Calculated properties

Al(EtCp)(CH3)2 adsorbed on Al-terminated NiAl(100) by rev-vdW-DF2 (remark: an adsorbate's ring lies on the surface, and has nearly left its metal) → shortest aluminum-aluminum bond from adsorbate to surface 2.67 Å, closest C(ads)–Al(surf) contact 2.03 Å, longest Al–C bond in the adsorbed species 2.38 Å, length of the longest C-C bond within the adsorbed species 1.57 Å
amorphous Ga-Zn oxide (Ga:Zn = 1:2), Zn atom (bonded to 4 O at 1.91 to 2.14 Å), defect-free, quenched sample 5 by r²SCAN (remark: such values missed their lab check; a learned potential made the glass) → zinc-67 quadrupolar coupling C_Q 24.8 MHz, EFG tensor asymmetry 0.83
silicon dangling bond back-bonded to three silicon atoms near the interface of Al2O3 with Si(001), 0.5 Å into the Si from interface 2, the lower (001) face of Si against Al2O3, total charge 0, reaction: Si-H + HF → Si-F + H2 by r²SCAN+rVV10 (remark: one path at one site in one model; not checked against measurements) → energy of the reaction's starting structure, taking the isolated uncharged passivated site plus HF in vacuum as zero -0.37 eV, ΔETS relative to a lone neutral passivated DB and HF gas 0.93 eV, ΔE of the final state (reference: passivated site alone at q = 0 and free HF) -0.88 eV, ΔE(∞), reactants and products each at infinite separation -1.11 eV
diamond cubic Si, nearest-neighbor Cr_i–Au_Si pair, charge 0, spin 3/2, about C3v symmetry, nucleus: Si with 4 Si at 2.36 to 2.42 Å and 1 Cr at 2.75 Å, 2.75 Å from the atom with the most spin, mean of 3 alike by DD-PBE0 on HSE06 geometries (remark: may be spin-contaminated; sensitive to the k-mesh; the isotropic part lacks core polarization) → ²⁹Si isotropic hf coupling (Axx + Ayy + Azz)/3 2.44 MHz, ²⁹Si anisotropic hyperfine parameter b (with A∥ = a + 2b) -2.11 MHz
MoN (space group Pnma, #62), point defect He_i, most stable site, He next to 4 N and 3 Mo, He taken from He gas by RPBE on rescaled r²SCAN geometries (remark: not checked against measurements; the defect's cell may have distorted, which slightly raises its energy) → heat of solution without zero-point correction 4.66 eV, solution energy with zero-point vibrational energy (ZPVE) evaluated at the r2SCAN level 4.82 eV
silver at the (001) twist boundary (Σ5) of fcc iridium, 1.35 solute atoms per nm² by r²SCAN (remark: this method missed its lab check) → minimum segregation energy over all sites, relative to the most stable bulk Ir site (negative if bound) -0.88 eV
2H-AlN, nearest-neighbor Zn_Al–Ga_Al pair, charge +1, spin 1, about Cs symmetry by r²SCAN on HSE06 geometries → spin population summed over all Al atoms 0.01 electrons, spin population summed over all Ga atoms 0.00 electrons, spin population summed over all N atoms 1.88 electrons, spin population summed over all Zn atoms 0.11 electrons
indium gallium oxide (amorphous, 3 In per 1 Ga), O atom (bonded to 2 In and 1 Ga; 3.75 Å from the defect) at interstitial H (charge -1; as H on metal; nearest metals In at 2.0 Å, In at 2.1 Å, In at 2.1 Å, In at 2.4 Å and In at 4.0 Å) by LAK on r²SCAN geometries (remark: such values missed their lab check; a learned potential made the glass; usually not the lowest form at this charge) → ¹⁷O quadrupolar coupling constant C_Q 5.05 MHz
Hf2Si2O5N2 glass, reaction Hf-N + H2 → Hf-H + H-N of one molecule with one Hf-N bond, at one 2.41 Å bond picked as typical, with the attacked Hf bonded to 5 O and 3 N, and the leaving N to 2 Si and 2 Hf at angles of 90°, 97° and 129° to the bond, with the molecule beside it, before it reacts by r²SCAN+rVV10 (remark: a learned potential made the glass) → r(Hf_attacked–N_leaving) 2.42 Å, Hf(attacked)–H(attacking, from the molecule) distance 4.28 Å, interatomic distance between the reacting molecule's attacking H and the migrating H 0.75 Å, d(N_leaving–H_transferred) 3.20 Å
GaN (space group P63mc), Cu on Ga's site at the perfect basal screw dislocation, Burgers vector 1/3⟨11-20⟩, line along ⟨11-20⟩, core structure: shuffle set, in the middle of a six-membered ring, one defect per 12.7 Å of line by r²SCAN (remark: not checked against measurements) → charge transition level ε(0/-1) at the dislocation core, relative to the bulk VBM 0.87 eV, Fermi level above the bulk VBM at which the defect in the bulk changes between charge states +1 and 0 0.18 eV, Fermi level above the bulk VBM at which the defect in the bulk changes between charge states 0 and -1 0.94 eV, Fermi level above the bulk VBM at which the defect in the bulk changes between charge states -1 and -2 2.28 eV
clean (001) face of HfO2 in the monoclinic phase, surface Hf atom (bonded to H and 6 O; 1.1 Å below the adsorbate-free surface's top heavy atom) beside reacted trisilylamine (split into H8NSi3 (on Hf and O) and H (on Hf)), coverage 0.95 per nm² by r²SCAN on r²SCAN+rVV10 geometries (remark: the surface is metastable, as it has a lower form; other products may be lower) → ground-state QTAIM charge of Hf 2.58 e, Hf Bader charge (core-hole state, incl. hole charge) 2.69 e
indium zinc oxide (amorphous, 2 In per 1 Zn), Zn atom (neighbours O at 1.88, 1.91, 2.03 and 2.17 Å; nearest metal In at 3.05 Å; 3.6 Å from the defect) at an O vacancy (charge +2; the missing O was bonded to 3 In; nearest metals In at 2.1 Å, In at 2.5 Å, In at 2.8 Å, Zn at 3.0 Å and Zn at 3.3 Å) by r²SCAN ΔSCF (remark: not checked against measurements; a learned potential made the glass; includes a lasting rearrangement of the glass; without the cell's charged background, about 0.2 eV higher per unit of positive charge) → XPS chemical shift ΔEb of the Zn 2p level relative to its mean in the defect-free film 0.08 eV